Relaxed structures from a DFT study of SiH2I adsorbed on Co/Si-terminated CoSi(100) precovered with 13.7 Si per nm²

They can include metastable forms and reference structures, such as a clean host or a free molecule. Learned potentials proposed many of the starting structures, and made any amorphous part.

A slab (Co48H2ISi65), relaxed in rev-vdW-DF2 with the first 48 atoms held:
116
Lattice="12.4992 0 0 -3.1248 9.3744 0 0 0 27.5" pbc="T T F"
Co 0 2.219 6
Co 6.25 2.219 6
Co 3.125 5.344 6
Co 9.374 5.344 6
Co 0 8.469 6
Co 6.25 8.469 6
Si 0.983 0 6.055
Si 7.232 0 6.055
Si 4.107 3.125 6.055
Si 10.357 3.125 6.055
Si 0.983 6.25 6.055
Si 7.232 6.25 6.055
Si 4.687 0.58 6.874
Si 10.937 0.58 6.874
Co 2.468 1.562 6.929
Co 8.718 1.562 6.929
Si 1.562 3.704 6.874
Si 7.812 3.704 6.874
Co -0.657 4.687 6.929
Co 5.593 4.687 6.929
Si -1.562 6.829 6.874
Si 4.687 6.829 6.874
Co 2.468 7.812 6.929
Co 8.718 7.812 6.929
Co 4.687 2.468 8.21
Co 10.937 2.468 8.21
Co 1.562 5.593 8.21
Co 7.812 5.593 8.21
Co -1.562 8.718 8.21
Co 4.687 8.718 8.21
Si 0.58 1.562 8.264
Si 6.829 1.562 8.264
Si 3.704 4.687 8.264
Si 9.954 4.687 8.264
Si 0.58 7.812 8.264
Si 6.829 7.812 8.264
Co 5.344 0 9.138
Co 11.594 0 9.138
Si 3.125 0.983 9.084
Si 9.374 0.983 9.084
Co 2.219 3.125 9.138
Co 8.469 3.125 9.138
Si 0 4.107 9.084
Si 6.25 4.107 9.084
Co -0.906 6.25 9.138
Co 5.344 6.25 9.138
Si 3.125 7.232 9.084
Si 9.374 7.232 9.084
Co 0.013 2.221 10.408
Co 6.263 2.213 10.41
Co 3.117 5.334 10.432
Co 9.387 5.337 10.421
Co -0.006 8.461 10.431
Co 6.242 8.461 10.431
Si 0.984 0.014 10.511
Si 7.236 0.009 10.511
Si 4.117 3.119 10.472
Si 10.364 3.134 10.487
Si 0.977 6.241 10.489
Si 7.237 6.249 10.466
Si 4.693 0.584 11.269
Si 10.94 0.59 11.268
Si 1.556 3.688 11.301
Si 7.807 3.684 11.295
Co 5.609 4.699 11.317
Si 4.679 6.844 11.301
Si -1.572 6.855 11.297
Co 2.488 7.802 11.31
Co 8.733 7.802 11.308
Co 2.452 1.576 11.367
Co 8.692 1.576 11.385
Co -0.648 4.702 11.351
Co 4.724 2.464 12.605
Co 10.967 2.464 12.6
Co 7.838 5.517 12.612
Si 3.742 4.613 12.664
Co 1.532 5.501 12.659
Si 0.606 7.761 12.734
Si 6.835 7.764 12.735
Co 4.713 8.748 12.734
Co -1.534 8.77 12.727
Si 9.997 4.644 12.761
Si 0.605 1.607 12.867
Si 6.844 1.588 12.864
Co 2.216 9.275 13.449
Co 8.472 9.267 13.427
Si 3.24 0.917 13.463
Si 9.487 0.921 13.469
Si 6.211 4.075 13.509
Co -0.961 6.296 13.503
Co 5.277 6.252 13.534
Si 9.329 7.136 13.46
Si 3.08 7.178 13.462
Si -0.018 4.071 13.59
Co 2.294 3.093 13.706
Co 8.445 3.123 13.72
Si 2.791 5.23 14.839
Si 8.36 5.228 14.918
Si -0.861 7.912 15.139
Si 0.452 0.106 15.213
Si 5.44 7.794 15.23
Si 3.587 9.325 15.235
Si 7.379 9.26 15.515
Si 7.375 2.216 15.642
Si 9.686 2.164 15.647
Si 3.505 2.287 15.601
Si -1.863 5.755 15.629
Si 1.124 9.312 15.562
Si 1.178 2.348 15.706
Si 6.082 5.528 15.68
Si -0.882 3.585 15.786
Si 5.451 3.4 16.451
Si 5.651 3.32 18.786
I 7.837 4.437 19.187
H 5.737 1.946 19.365
H 4.613 4.108 19.513

A slab (Co48H2ISi65), relaxed in rev-vdW-DF2 with the first 48 atoms held:
116
Lattice="12.4992 0 0 -3.1248 9.3744 0 0 0 27.5" pbc="T T F"
Co 0 2.219 6
Co 6.25 2.219 6
Co 3.125 5.344 6
Co 9.374 5.344 6
Co 0 8.469 6
Co 6.25 8.469 6
Si 0.983 0 6.055
Si 7.232 0 6.055
Si 4.107 3.125 6.055
Si 10.357 3.125 6.055
Si 0.983 6.25 6.055
Si 7.232 6.25 6.055
Si 4.687 0.58 6.874
Si 10.937 0.58 6.874
Co 2.468 1.562 6.929
Co 8.718 1.562 6.929
Si 1.562 3.704 6.874
Si 7.812 3.704 6.874
Co -0.657 4.687 6.929
Co 5.593 4.687 6.929
Si -1.562 6.829 6.874
Si 4.687 6.829 6.874
Co 2.468 7.812 6.929
Co 8.718 7.812 6.929
Co 4.687 2.468 8.21
Co 10.937 2.468 8.21
Co 1.562 5.593 8.21
Co 7.812 5.593 8.21
Co -1.562 8.718 8.21
Co 4.687 8.718 8.21
Si 0.58 1.562 8.264
Si 6.829 1.562 8.264
Si 3.704 4.687 8.264
Si 9.954 4.687 8.264
Si 0.58 7.812 8.264
Si 6.829 7.812 8.264
Co 5.344 0 9.138
Co 11.594 0 9.138
Si 3.125 0.983 9.084
Si 9.374 0.983 9.084
Co 2.219 3.125 9.138
Co 8.469 3.125 9.138
Si 0 4.107 9.084
Si 6.25 4.107 9.084
Co -0.906 6.25 9.138
Co 5.344 6.25 9.138
Si 3.125 7.232 9.084
Si 9.374 7.232 9.084
Co 0.013 2.221 10.408
Co 6.263 2.213 10.41
Co 3.117 5.334 10.432
Co 9.387 5.337 10.421
Co -0.006 8.461 10.431
Co 6.242 8.461 10.431
Si 0.984 0.014 10.511
Si 7.236 0.009 10.511
Si 4.118 3.119 10.472
Si 10.364 3.134 10.487
Si 0.977 6.241 10.489
Si 7.237 6.249 10.466
Si 4.694 0.584 11.269
Si 10.94 0.59 11.268
Si 1.556 3.688 11.301
Si 7.808 3.684 11.295
Co 5.609 4.699 11.317
Si 4.679 6.844 11.302
Si -1.572 6.855 11.297
Co 2.488 7.801 11.31
Co 8.733 7.802 11.308
Co 2.452 1.575 11.367
Co 8.693 1.575 11.385
Co -0.648 4.702 11.351
Co 4.724 2.464 12.605
Co 10.968 2.464 12.601
Co 7.838 5.517 12.612
Si 3.742 4.613 12.665
Co 1.532 5.501 12.66
Si 0.606 7.761 12.734
Si 6.835 7.765 12.736
Co 4.713 8.748 12.734
Co -1.534 8.77 12.727
Si 9.997 4.645 12.761
Si 0.605 1.607 12.867
Si 6.844 1.588 12.864
Co 2.216 9.275 13.449
Co 8.472 9.267 13.427
Si 3.241 0.917 13.463
Si 9.487 0.921 13.469
Si 6.211 4.075 13.509
Co -0.961 6.296 13.503
Co 5.278 6.252 13.534
Si 9.329 7.136 13.46
Si 3.08 7.178 13.462
Si -0.017 4.071 13.59
Co 2.294 3.093 13.705
Co 8.445 3.123 13.719
Si 2.788 5.23 14.839
Si 8.361 5.228 14.918
Si -0.86 7.912 15.139
Si 0.452 0.106 15.213
Si 5.44 7.794 15.23
Si 3.587 9.325 15.235
Si 7.379 9.26 15.515
Si 7.376 2.216 15.641
Si 9.687 2.164 15.647
Si 3.506 2.287 15.6
Si -1.862 5.754 15.629
Si 1.124 9.312 15.562
Si 1.179 2.348 15.706
Si 6.083 5.528 15.68
Si -0.881 3.584 15.786
Si 5.452 3.399 16.45
Si 5.646 3.307 18.785
I 7.833 4.417 19.203
H 5.727 1.928 19.353
H 4.606 4.09 19.513

A slab (Co48H2ISi65), relaxed in rev-vdW-DF2 with the first 48 atoms held:
116
Lattice="12.4992 0 0 -3.1248 9.3744 0 0 0 27.5" pbc="T T F"
Co 0 2.219 6
Co 6.25 2.219 6
Co 3.125 5.344 6
Co 9.374 5.344 6
Co 0 8.469 6
Co 6.25 8.469 6
Si 0.983 0 6.055
Si 7.232 0 6.055
Si 4.107 3.125 6.055
Si 10.357 3.125 6.055
Si 0.983 6.25 6.055
Si 7.232 6.25 6.055
Si 4.687 0.58 6.874
Si 10.937 0.58 6.874
Co 2.468 1.562 6.929
Co 8.718 1.562 6.929
Si 1.562 3.704 6.874
Si 7.812 3.704 6.874
Co -0.657 4.687 6.929
Co 5.593 4.687 6.929
Si -1.562 6.829 6.874
Si 4.687 6.829 6.874
Co 2.468 7.812 6.929
Co 8.718 7.812 6.929
Co 4.687 2.468 8.21
Co 10.937 2.468 8.21
Co 1.562 5.593 8.21
Co 7.812 5.593 8.21
Co -1.562 8.718 8.21
Co 4.687 8.718 8.21
Si 0.58 1.562 8.264
Si 6.829 1.562 8.264
Si 3.704 4.687 8.264
Si 9.954 4.687 8.264
Si 0.58 7.812 8.264
Si 6.829 7.812 8.264
Co 5.344 0 9.138
Co 11.594 0 9.138
Si 3.125 0.983 9.084
Si 9.374 0.983 9.084
Co 2.219 3.125 9.138
Co 8.469 3.125 9.138
Si 0 4.107 9.084
Si 6.25 4.107 9.084
Co -0.906 6.25 9.138
Co 5.344 6.25 9.138
Si 3.125 7.232 9.084
Si 9.374 7.232 9.084
Co 0.013 2.221 10.407
Co 6.262 2.214 10.411
Co 3.118 5.333 10.432
Co 9.386 5.337 10.421
Co -0.006 8.461 10.43
Co 6.241 8.461 10.432
Si 0.984 0.014 10.509
Si 7.236 0.009 10.512
Si 4.118 3.119 10.474
Si 10.364 3.134 10.486
Si 0.978 6.241 10.488
Si 7.237 6.248 10.467
Si 4.694 0.585 11.268
Si 10.94 0.589 11.268
Si 1.557 3.688 11.301
Si 7.807 3.685 11.295
Co 5.61 4.7 11.32
Si 4.68 6.844 11.303
Si -1.573 6.854 11.296
Co 2.49 7.8 11.307
Co 8.732 7.802 11.309
Co 2.453 1.575 11.366
Co 8.692 1.576 11.384
Co -0.648 4.702 11.35
Co 4.725 2.465 12.61
Co 10.967 2.464 12.598
Co 7.838 5.516 12.616
Si 3.743 4.615 12.667
Co 1.532 5.502 12.658
Si 0.607 7.761 12.732
Si 6.835 7.764 12.738
Co 4.714 8.749 12.738
Co -1.536 8.768 12.722
Si 9.997 4.643 12.76
Si 0.605 1.607 12.867
Si 6.845 1.589 12.863
Co 2.218 9.275 13.442
Co 8.472 9.269 13.428
Si 3.238 0.912 13.459
Si 9.487 0.922 13.469
Si 6.213 4.075 13.515
Co -0.961 6.296 13.501
Co 5.278 6.252 13.541
Si 9.329 7.137 13.461
Si 3.08 7.178 13.46
Si -0.017 4.07 13.588
Co 2.293 3.095 13.701
Co 8.445 3.121 13.724
Si 2.779 5.23 14.838
Si 8.362 5.228 14.918
Si -0.863 7.912 15.137
Si 0.451 0.107 15.216
Si 5.438 7.798 15.236
Si 3.583 9.327 15.235
Si 7.378 9.264 15.518
Si 9.693 2.171 15.642
Si 3.52 2.289 15.58
Si -1.856 5.75 15.623
Si 1.12 9.31 15.551
Si 7.38 2.217 15.657
Si 1.191 2.345 15.709
Si 6.078 5.528 15.688
Si -0.87 3.583 15.788
Si 5.455 3.397 16.465
Si 5.437 3.132 18.799
I 6.078 0.795 19.34
H 4.102 3.384 19.416
H 6.454 4.022 19.434

A slab (Co48H2ISi65), relaxed in rev-vdW-DF2 with the first 48 atoms held:
116
Lattice="12.4992 0 0 -3.1248 9.3744 0 0 0 27.5" pbc="T T F"
Co 0 2.219 6
Co 6.25 2.219 6
Co 3.125 5.344 6
Co 9.374 5.344 6
Co 0 8.469 6
Co 6.25 8.469 6
Si 0.983 0 6.055
Si 7.232 0 6.055
Si 4.107 3.125 6.055
Si 10.357 3.125 6.055
Si 0.983 6.25 6.055
Si 7.232 6.25 6.055
Si 4.687 0.58 6.874
Si 10.937 0.58 6.874
Co 2.468 1.562 6.929
Co 8.718 1.562 6.929
Si 1.562 3.704 6.874
Si 7.812 3.704 6.874
Co -0.657 4.687 6.929
Co 5.593 4.687 6.929
Si -1.562 6.829 6.874
Si 4.687 6.829 6.874
Co 2.468 7.812 6.929
Co 8.718 7.812 6.929
Co 4.687 2.468 8.21
Co 10.937 2.468 8.21
Co 1.562 5.593 8.21
Co 7.812 5.593 8.21
Co -1.562 8.718 8.21
Co 4.687 8.718 8.21
Si 0.58 1.562 8.264
Si 6.829 1.562 8.264
Si 3.704 4.687 8.264
Si 9.954 4.687 8.264
Si 0.58 7.812 8.264
Si 6.829 7.812 8.264
Co 5.344 0 9.138
Co 11.594 0 9.138
Si 3.125 0.983 9.084
Si 9.374 0.983 9.084
Co 2.219 3.125 9.138
Co 8.469 3.125 9.138
Si 0 4.107 9.084
Si 6.25 4.107 9.084
Co -0.906 6.25 9.138
Co 5.344 6.25 9.138
Si 3.125 7.232 9.084
Si 9.374 7.232 9.084
Co 0.013 2.221 10.407
Co 6.262 2.214 10.411
Co 3.118 5.333 10.432
Co 9.386 5.337 10.421
Co -0.006 8.461 10.43
Co 6.241 8.461 10.432
Si 0.984 0.014 10.51
Si 7.236 0.009 10.512
Si 4.118 3.119 10.474
Si 10.364 3.134 10.486
Si 0.978 6.24 10.488
Si 7.237 6.248 10.467
Si 4.694 0.585 11.267
Si 10.94 0.589 11.268
Si 1.557 3.687 11.301
Si 7.807 3.685 11.295
Co 5.61 4.7 11.32
Si 4.679 6.844 11.303
Si -1.573 6.854 11.296
Co 2.49 7.8 11.308
Co 8.732 7.802 11.309
Co 2.453 1.575 11.365
Co 8.692 1.576 11.385
Co -0.648 4.702 11.35
Co 4.725 2.465 12.61
Co 10.967 2.464 12.598
Co 7.838 5.516 12.616
Si 3.743 4.615 12.667
Co 1.532 5.502 12.658
Si 0.607 7.761 12.732
Si 6.835 7.764 12.737
Co 4.714 8.749 12.738
Co -1.535 8.768 12.723
Si 9.997 4.643 12.76
Si 0.605 1.607 12.867
Si 6.845 1.589 12.863
Co 2.217 9.276 13.441
Co 8.471 9.269 13.428
Si 3.238 0.913 13.458
Si 9.487 0.922 13.469
Si 6.213 4.075 13.514
Co -0.961 6.296 13.501
Co 5.278 6.252 13.54
Si 9.329 7.137 13.461
Si 3.08 7.178 13.461
Si -0.017 4.07 13.588
Co 2.293 3.095 13.702
Co 8.445 3.122 13.724
Si 2.779 5.229 14.838
Si 8.363 5.228 14.917
Si -0.863 7.911 15.137
Si 0.452 0.107 15.214
Si 5.437 7.8 15.234
Si 3.581 9.328 15.236
Si 7.378 9.264 15.517
Si 9.692 2.171 15.642
Si 3.518 2.289 15.583
Si -1.855 5.749 15.623
Si 1.12 9.31 15.55
Si 7.378 2.218 15.656
Si 1.19 2.345 15.71
Si 6.079 5.53 15.686
Si -0.871 3.582 15.786
Si 5.454 3.399 16.463
Si 5.448 3.153 18.798
I 5.986 0.794 19.357
H 4.133 3.475 19.426
H 6.513 4.001 19.412

A slab (Co48H2ISi65), relaxed in rev-vdW-DF2 with the first 48 atoms held:
116
Lattice="12.4992 0 0 -3.1248 9.3744 0 0 0 27.5" pbc="T T F"
Co 0 2.219 6
Co 6.25 2.219 6
Co 3.125 5.344 6
Co 9.374 5.344 6
Co 0 8.469 6
Co 6.25 8.469 6
Si 0.983 0 6.055
Si 7.232 0 6.055
Si 4.107 3.125 6.055
Si 10.357 3.125 6.055
Si 0.983 6.25 6.055
Si 7.232 6.25 6.055
Si 4.687 0.58 6.874
Si 10.937 0.58 6.874
Co 2.468 1.562 6.929
Co 8.718 1.562 6.929
Si 1.562 3.704 6.874
Si 7.812 3.704 6.874
Co -0.657 4.687 6.929
Co 5.593 4.687 6.929
Si -1.562 6.829 6.874
Si 4.687 6.829 6.874
Co 2.468 7.812 6.929
Co 8.718 7.812 6.929
Co 4.687 2.468 8.21
Co 10.937 2.468 8.21
Co 1.562 5.593 8.21
Co 7.812 5.593 8.21
Co -1.562 8.718 8.21
Co 4.687 8.718 8.21
Si 0.58 1.562 8.264
Si 6.829 1.562 8.264
Si 3.704 4.687 8.264
Si 9.954 4.687 8.264
Si 0.58 7.812 8.264
Si 6.829 7.812 8.264
Co 5.344 0 9.138
Co 11.594 0 9.138
Si 3.125 0.983 9.084
Si 9.374 0.983 9.084
Co 2.219 3.125 9.138
Co 8.469 3.125 9.138
Si 0 4.107 9.084
Si 6.25 4.107 9.084
Co -0.906 6.25 9.138
Co 5.344 6.25 9.138
Si 3.125 7.232 9.084
Si 9.374 7.232 9.084
Co 0.013 2.221 10.407
Co 6.262 2.214 10.411
Co 3.118 5.333 10.432
Co 9.386 5.337 10.421
Co -0.006 8.461 10.43
Co 6.241 8.461 10.432
Si 0.984 0.014 10.51
Si 7.236 0.009 10.512
Si 4.118 3.119 10.474
Si 10.364 3.134 10.486
Si 0.978 6.24 10.488
Si 7.237 6.248 10.467
Si 4.694 0.585 11.267
Si 10.94 0.589 11.268
Si 1.556 3.687 11.301
Si 7.807 3.684 11.295
Co 5.61 4.7 11.32
Si 4.679 6.844 11.303
Si -1.573 6.854 11.296
Co 2.49 7.8 11.308
Co 8.732 7.802 11.309
Co 2.452 1.575 11.366
Co 8.692 1.576 11.385
Co -0.648 4.702 11.35
Co 4.725 2.465 12.609
Co 10.967 2.464 12.598
Co 7.838 5.516 12.616
Si 3.743 4.615 12.667
Co 1.532 5.502 12.658
Si 0.607 7.761 12.732
Si 6.835 7.764 12.737
Co 4.714 8.749 12.738
Co -1.536 8.768 12.723
Si 9.997 4.643 12.76
Si 0.605 1.607 12.867
Si 6.845 1.589 12.864
Co 2.218 9.276 13.442
Co 8.471 9.268 13.428
Si 3.238 0.913 13.458
Si 9.487 0.922 13.469
Si 6.213 4.074 13.514
Co -0.961 6.295 13.501
Co 5.278 6.252 13.54
Si 9.329 7.137 13.461
Si 3.08 7.178 13.46
Si -0.017 4.07 13.589
Co 2.293 3.095 13.702
Co 8.445 3.121 13.725
Si 2.782 5.231 14.838
Si 8.363 5.228 14.918
Si -0.863 7.912 15.137
Si 0.451 0.107 15.215
Si 5.437 7.8 15.234
Si 3.582 9.328 15.236
Si 7.378 9.264 15.518
Si 9.692 2.171 15.642
Si 3.518 2.29 15.582
Si -1.855 5.75 15.623
Si 1.12 9.311 15.551
Si 7.378 2.217 15.658
Si 1.189 2.346 15.709
Si 6.078 5.529 15.687
Si -0.871 3.583 15.788
Si 5.453 3.399 16.464
Si 5.438 3.155 18.799
I 5.96 0.795 19.363
H 4.121 3.485 19.421
H 6.504 3.999 19.416
